Simulation summary

formula & space group & experiment & functional & result \\
\hline
Ba2Ti13O22 & P21 & - & r2SCAN+U & NN Ti–O separation 1.91 Å; NN Ba–O separation 2.79 Å \\
Sr$_{2}$ZnAl$_{2}$ & No. 71 & - & r2SCAN meta-GGA & interband imaginary permittivity ε″ at 3 eV 7.4; interband imaginary permittivity ε″ at 5 eV 4.1 \\
Ti$_{2}$NiZn$_{2}$ & No. 129 & - & r2SCAN meta-GGA & density of states at the Fermi level 0.54 per eV per atom \\
Ga$_{4}$Bi$_{3}$As & No. 215 & - & r2SCAN+rVV10 & shear modulus 27.8 GPa; Young's modulus of elasticity 70.4 GPa; Poisson's ratio σ 0.27; crystal density 7.00 g/cm³; inverse volume compressibility 50.0 GPa; A$_{U}$ 0.45 \\
Ba$_{2}$SrCaSb$_{2}$O & No. 71 & - & r2SCAN+rVV10 & NN Ca–O separation 2.46 Å; NN Sr–O separation 2.51 Å; NN Ba–O separation 2.95 Å; NN Sr–Sb separation 3.38 Å \\
Fr$_{2}$NaCmF$_{6}$ & No. 225 & - & r2SCAN meta-GGA & computed minimum direct band gap 4.56 eV; computed E$_{gap}$ with SO coupling 3.71 eV \\
Pd5Ga3 & Cmmm & - & r2SCAN meta-GGA & elastic constant C$_{44}$ 63.8 GPa; elastic constant C$_{55}$ 65.7 GPa; elastic constant C$_{66}$ 63.3 GPa \\
NbRh$_{4}$Pt$_{4}$ & No. 139 & - & r2SCAN meta-GGA & Nb 4d orbital occupancy per atom 4.0; centroid of the occupied Nb 4d PDOS (E$_{F}$ = 0) -3.57 eV; Rh 4d orbital occupancy per atom 8.2; centroid of the occupied Rh 4d PDOS (E$_{F}$ = 0) -2.74 eV; Pt 5d orbital occupancy per atom 8.8; centroid of the occupied Pt 5d PDOS (E$_{F}$ = 0) -3.91 eV \\
Rb$_{3}$Sr$_{2}$UO$_{6}$ & No. 12 & - & r2SCAN+U & volume per atom 18.8 Å³/atom \\
C10H7F3O3 & P-1 & - & r2SCAN+rVV10 shifted to the HSE06 gap & long-wavelength index of refraction 1.69; ion-clamped dielectric constant 2.87; optical constant n at 589 nm 1.74; static electronic birefringence 0.349; birefringence at 589 nm 0.411; V$_{d}$ 19 \\
FeAl$_{2}$(PO$_{4}$)$_{3}$ & No. 1 & - & r2SCAN+U & largest sphere-integrated spin magnetisation 3.86 μB \\
LaCoO3 & C2/c & LaCoO3 (perovskite, R-3c): band gap = 0.8 eV (approximate value) & r2SCAN meta-GGA & non-SOC r2SCAN band gap 1.44 eV \\